crystal & space group & case & functional & remark & result \\
\hline
the reaction SiCH3* → CH3* + Si* on Ni-terminated δ-Ni2Si(100) (axes b < a < c) & - & - & harmonic transition-state theory on optB88-vdW//rev-vdW-DF2 & the same calculation in rev-vdW-DF2 missed its lab check on barriers; the surface itself rearranges & log10 of the forward rate coefficient in s⁻¹ at 200 °C 3.4; log10 of the forward rate coefficient in s⁻¹ at 300 °C 5.1; log10 of the forward rate coefficient in s⁻¹ at 400 °C 6.2; common logarithm of the rate constant of the back reaction in s⁻¹ per site, at 300 °C and unit coverages 9.0 \\
gas-phase dissociation ZrCp2Cl2 → ZrCpCl2 + Cp & - & - & PBE0-D3(BJ)//ωB97X-D3(BJ) & not checked against measurements & bond dissociation energy (BDE) at 0 K 3.67 eV \\
polar o-ZrO$_{2}$ with 9.38% of the cations replaced by Ge & - & zero stress, single Zr$_{29}$Ge$_{3}$O$_{64}$ SQS, single domain, axis 1 ∥ long axis, axis 3 ∥ P (fluorite reference) & r2SCAN+rVV10 & not checked against measurements; the polar phase is strongly distorted & d$_{33}$,f of a substrate-clamped film along the c axis -6.60 pm/V \\
amorphous SiO$_{2}$ surface bearing 4.1 OH groups per nm² & - & reaction [C4H9O3P]H* + RuO4 → [C4H9O3P]ORuO2(OH)* at a full inhibitor layer of butylphosphonic acid (bound by BuPO3H2 + OH* → PC4H10O3* + H2O; 3.4 per nm²), simulation cell cross-section 1.45 nm² & r2SCAN+rVV10 & one patch of a glass that a learned potential made; the slab has a lower form & d$_{TS}$(H–O), reacting atoms 1.15 Å; d$_{TS}$(C–O), reacting atoms 2.44 Å; d$_{TS}$(C–H), reacting atoms 1.44 Å \\
gas-phase dissociative ionization e⁻ + AuMe(PH3) → AuMe + PH3⁺ + 2 e⁻ & - & - & PBE0-D3(BJ)//ωB97X-D3(BJ) & not checked against measurements & thermodynamic energy threshold E$_{thr}$ at 0 K 11.22 eV \\
gaseous NbClF4 & - & - & ωB97X-D3(BJ) & - & μ$_{tot}$ 0.76 D \\
V_O defect in the interface region of Si$_{4}$O$_{5}$N$_{2}$ on Si(001) & - & 4.7 Å into the amorphous Si4O5N2 from interface 1, total charge 0, reaction: among the atoms of Si-Si + H2O, a step that breaks O-H and forms Si-H & HSE06 + transition-state theory with a kT/h prefactor & one path at one site in one model; a more direct path may be much lower; may include a change elsewhere in the stack; not checked against measurements & log10 of the ZPE-corrected reverse rate constant in s⁻¹ at 125 °C -31.5; log10 of the ZPE-corrected reverse rate constant in s⁻¹ at 400 °C -13.1 \\
NiSi & Pnma & Al on Ni's site, rich limits set by the pure elements or spontaneous vacancies, ignoring other compounds & RPBE on r2SCAN geometries & not checked against measurements & solution energy of Al under Ni-rich conditions, relative to bulk Al 2.08 eV; solution energy of Al under Si-rich conditions, relative to bulk Al 1.16 eV \\
2×1-reconstructed Si$_{0.5}$Ge$_{0.5}$(100) surface, one H per dimer atom & - & etch step H2O2(g) → H2O (near the surface, with no covalent bond to it) + O (on the site's own Si and its neighbour Ge), with the surface's Si-Ge (the named bond) parted (the first reaction of H2O2 near the Si-Ge dimer bond of (*Ge)(*GeH)(*Si)SiH), initial bond lengths at one Si site: Si–H 1.49 Å, Si–Si 2.36 Å, Si–Ge 2.40 and 2.45 Å, cell area 1.22 nm² & transition-state theory on HSE06-D3(BJ)//r2SCAN+rVV10 with a ωB97M-V cluster correction & r2SCAN+rVV10 missed its lab check on barriers; another bond may react more easily; one random arrangement of the alloy & log10 of the reaction rate per free site (s⁻¹) from the gas at 1 Torr and 25 °C -16.2; log10 of the reaction rate per free site (s⁻¹) from the gas at 1 Torr and 250 °C -8.2; log10 of the reaction rate per free site (s⁻¹) from the gas at 1 Torr and 600 °C -3.7; log10(k/s⁻¹) from the adsorbed state at 25 °C -9.8; log10(k/s⁻¹) from the adsorbed state at 250 °C -0.5 \\
ScBr$_{3}$ + SiH$_{3}$ → ScBr$_{2}$ + SiH$_{3}$Br (abstraction, gas phase) & - & - & CCSD(T)//ωB97X-D3(BJ) & the same calculation in ωB97M-V missed its lab check on activation energies; the saddle lies below the separated products; its basis overbinds saddles with such heavy atoms, so the barrier is probably too low & activation enthalpy at 298 K relative to the separated reactants on the doublet surface -20.4 kJ/mol \\
monoclinic HfO$_{2}$ (P21/c) missing 3.12% of its O atoms, with the resulting vacancies uncompensated & - & in-plane lattice fixed to that of the (111)-oriented polar phase under -2% biaxial strain, own lowest-energy orientation, Hf$_{32}$O$_{62}$ supercell & r2SCAN+rVV10 & the monoclinic phase is strongly distorted & V per cation 33.99 Å^3; in-plane film stress, averaged over the two in-plane directions (tensile > 0) -3.1 GPa \\
wurtzite-type AlN with strontium substituted on 8.33% and titanium on 8.33% of the cation sites & - & fully relaxed Al$_{40}$Sr$_{4}$Ti$_{4}$N$_{48}$ supercell, one special quasi-random structure & DFT-PBEsol & - & ε$_{⊥}$(0) relative to c at fixed strain 10.04; ε$_{∥}$(0) for E ∥ c at fixed strain 12.88 \\
wurtzite Al$_{0.75}$Sc$_{0.25}$N doped with Hf (12.5% of cation sites), charge-compensated by cation vacancies (4.17% of cation sites) & - & fully relaxed Al$_{28}$Sc$_{12}$Hf$_{6}$N$_{48}$ supercell, one special quasi-random structure & r2SCAN+rVV10 & - & Q$_{Bader}$(Al), mean 2.50 e; Q$_{Bader}$(Hf), mean 2.36 e; Q$_{Bader}$(Sc), mean 1.89 e; Q$_{Bader}$(N), mean -2.22 e \\
4H-SiC & P6$_{3}$mc & As-on-Si substitution (As$_\text{Si}$), 4H, Si(k) site, q = +1, defect concentration 1×10²⁰ cm⁻³, free-carrier scattering neglected & PBEsol (partly with r2SCAN force constants) + T-matrix and Boltzmann transport & the same calculation in r2SCAN missed its lab check on dopants that give free carriers & mean rate of pure mass-difference scattering of phonons by defects at 2 THz 0.26 ns⁻¹; mean rate of pure mass-difference scattering of phonons by defects at 3 THz 1.7 ns⁻¹; mean rate of pure mass-difference scattering of phonons by defects at 4 THz 8.1 ns⁻¹; mean rate of pure mass-difference scattering of phonons by defects at 6 THz 160 ns⁻¹; mean rate of pure mass-difference scattering of phonons by defects at 8 THz 88 ns⁻¹; mean rate of pure mass-difference scattering of phonons by defects at 12 THz 52 ns⁻¹ \\
a-GaZnO (Ga:Zn = 5:1) & - & Ga atom (bonded to 5 O; 3.46 Å from the defect) at an O vacancy holding two H (charge 0; as two H on metals; the missing O was bonded to 2 Ga and 2 Zn; nearest metals Zn at 1.8 Å, Ga at 2.0 Å, Ga at 2.1 Å, Zn at 2.3 Å and Ga at 3.3 Å) & DFT-r2SCAN & not checked against measurements; a learned potential made the glass; with the core hole its sign may differ & Ga 1s XPS binding energy shift (initial-state approximation) referenced to the mean of all Ga sites in the defect-free film -0.52 eV; initial-state ΔBE(Ga 1s) vs. the same atom without the defect -0.12 eV \\
amorphous In-Ga-Zn-O (In:Ga:Zn = 5:1:6) & - & O atom (neighbours Ga at 1.84 Å (which has 3 O), Zn at 2.07 Å (5 O), In at 2.21 Å (5 O), In at 2.56 Å (5 O); 2.49 Å from the defect) at an O vacancy holding one H (charge 0; as H on metal; the missing O was bonded to 3 In and 1 Ga; nearest metals In at 2.2 Å, Ga at 2.5 Å, In at 2.7 Å, In at 2.9 Å and Zn at 3.4 Å) & HSE06 on r2SCAN geometries & a learned potential made the glass; it may ionize in a larger cell; this form is never the stable one in HSE06 & s-orbital spin population in the atom's PAW sphere 0.005 electrons; p-electron spin moment of the atom within its PAW sphere 0.054 electrons \\
the gas-phase dissociative ionization e⁻ + 1,3-C4F6 → CF2CFCCF2 + F⁺ + 2 e⁻ & - & parent molecule: hexafluoro-1,3-butadiene & ωB97M-V//ωB97X-D3(BJ) & - & thermodynamic energy threshold E$_{thr}$ at 0 K 22.05 eV \\
interstitial C atom beneath the CoSi$_{2}$(111) surface with Si termination & - & C: 2.0 at./nm², strongest-binding site ≤ 2.58 Å deep & rev-vdW-DF2 & - & perpendicular height of carbon measured from the outermost atoms of the clean surface -0.27 Å; r(C–nearest Co) 1.82 Å; r(C–nearest Si) 1.83 Å; Bader charge on C -1.54 e \\
gas-phase dissociation LaH(OMe)2⁺ (rearranged) → La(OMe)2⁺ + H & - & - & ωB97M-V//ωB97X-D3(BJ) & not checked against measurements & 0 K dissociation energy 0.63 eV \\
low-density amorphous structure of InGaZnO$_{4}$ at 5.24 grams per cubic centimetre & - & In atom (bonded to 5 O; to 6 O without the defect; 3.66 Å from the defect) at interstitial H (charge -1; as a hydroxyl; nearest metals Zn at 2.5 Å, In at 2.5 Å, In at 2.6 Å, Zn at 2.6 Å and In at 3.6 Å) & DFT-r2SCAN & such values missed their lab check, which had only other elements; a learned potential made the glass; metals trap two of the electrons, and in HSE06 such forms are almost never as stable as charge +1; includes a lasting rearrangement of the glass & ¹¹⁵In nuclear quadrupole coupling constant (C_Q) 217 MHz; electric field gradient asymmetry parameter 0.74 \\
isolated neutral La–La atom pair & - & lowest electronic state found, unrestricted calculation & scalar-relativistic ωB97M-V & unlike r2SCAN's & net number of unpaired electrons at 0.4 Å 2; net number of unpaired electrons at 2 Å 0.00; net number of unpaired electrons at 2.6 Å 0.00 \\
a-InGaO (In:Ga = 1:1) & - & H atom (neighbours Ga at 1.61 Å (which has 3 O), Ga at 2.00 Å (5 O); nearest O at 2.53 and 2.54 Å) at an O vacancy holding one H (charge 0; as H on metal; the missing O was bonded to 3 Ga; nearest metals Ga at 1.8 Å, In at 2.0 Å, Ga at 2.7 Å, Ga at 3.3 Å and Ga at 3.4 Å) & HSE06 on r2SCAN geometries & a learned potential made the glass; this form is never the stable one in HSE06 & s-orbital spin population in the atom's PAW sphere 0.008 electrons \\
m-ZrO$_{2}$ (001) slab in vacuum (P21/c, 4 cation layers) & - & surface oxygen replaced by fluorine (2 F per O), 2 O exchanged per side per 27 Å² & one-shot HSE06 on r2SCAN+rVV10 orbitals and geometries & not checked against measurements; the k-mesh can miss a band edge & electron affinity from the bulk CBM, averaged over both surfaces 4.76 eV \\
gas-phase dissociative electron attachment e⁻ + GeH2(NHMe2) → GeH2⁻ + HNMe2 & - & - & CCSD(T)//ωB97X-D3(BJ) & not checked against measurements & thermodynamic energy threshold E$_{thr}$ at 0 K 0.16 eV \\
gaseous MoH(CO)2 & - & name: dicarbonylhydridomolybdenum & binary-encounter-Bethe (BEB) theory on Hartree-Fock orbitals with an ωB97M-V threshold & not checked against measurements; Hartree-Fock's electronic state may differ from DFT's & k$_{iz}$ (Maxwellian, T$_{e}$ = 2 eV) 6.2e-16 m³/s; k$_{iz}$ (Maxwellian, T$_{e}$ = 3 eV) 3.7e-15 m³/s; k$_{iz}$ (Maxwellian, T$_{e}$ = 5 eV) 1.9e-14 m³/s; k$_{iz}$ (Maxwellian, T$_{e}$ = 10 eV) 8.6e-14 m³/s \\
hydrogenated amorphous silicon carbide (SiC:H) with 42% H (modelled as Si40C44H60) & - & one NO molecule, at one cell's bottleneck, centred 1.54 Å from the nearest atom of the undisturbed glass, closest contact O to H 1.98 Å & r2SCAN+rVV10 & not checked against measurements; the glass is a bond-switching model; the search can miss sites where the gas takes an electron or reacts; for the intact gas, which may also react with the glass & activation energy for permeation, from the gas phase to the top of the easiest path through the glass 1.55 eV; overall diffusion barrier along the optimal minimum-energy path (MEP) through the glass, referenced to the lowest-energy site 1.58 eV; zero-point vibrational energy correction to the permeation barrier height 0.05 eV \\
clean Ge(001) 2×1 & - & reaction Sb (second layer) + Ge (top layer) → Sb (top layer) + Ge (second layer) (direct exchange between the top two layers; the two bonded atoms swap places directly, with no adatom or vacancy to help), periodic surface cell, 2.56 nm² & r2SCAN+rVV10 & a bare dimer is flat rather than buckled in some state; the reference surface relaxed to a lower form & zero-point energy correction to the activation energy -0.02 eV; ZPE(final state) − ZPE(initial state) 0.01 eV \\
gas-phase reaction SiF3(OtBu) → SiF2(OtBu) + F & - & - & PBE0-D3(BJ) & - & Si-F bond length to the leaving ligand in the reactant 1.577 Å; cumulative Wiberg-Mayer bond order of the leaving ligand to the remaining fragment 0.67; k$_{rel}$ (relaxed force constant) of the bond undergoing dissociation 572 N/m; q$_{Bader}$(leaving ligand) in the reactant -0.85 e; vertical bond dissociation energy, electronic energy only 669 kJ/mol \\
SiH$_{2}$Br* → SiHBr* + H* on Mo(321) & - & - & rev-vdW-DF2 & not checked against measurements & ΔE of reaction with adsorbates at infinite separation -0.74 eV \\
c-In$_{2}$O$_{3}$ & - & Cr-on-In substitution (Cr$_\text{In}$), In site surrounded by 6 O atoms averaging 2.18 Å away, m$_{tot}$(q = +1) = 2 μB, m$_{tot}$(q = 0) = 3 μB, q = +1 not in its ground-state configuration & DFT-HSE06 & the host also self-traps holes; from an extrapolated curve; such barriers missed their lab check, and real ones can be far lower & classical barrier for hole capture at charge state 0 (configuration-coordinate diagram) 0.01 eV \\
a 6-atom Al cluster on Ru(0001), with a quarter layer of O in hcp hollows (2×2) & - & - & r2SCAN+rVV10 & the slab's magnetism may be an artefact; this method missed its lab check; reactions weren't searched for, so a lower one may exist & relative energy of the surface-bond-cleaving geometry versus the lowest-lying intact geometry -5.19 eV \\
Si & Fd-3m & ordered alloy with B on 1 of 32 Si sites, neutral Si31B cell of symmetry I-43m, in tension along [111], other stresses relaxed & RPBE & - & σ$_{true}$ (tension, ε = 15%) 18.3 GPa; σ$_{true}$ (tension, ε = 16.2%) 18.8 GPa; σ$_{true}$ (tension, ε = 16.9%) 18.9 GPa \\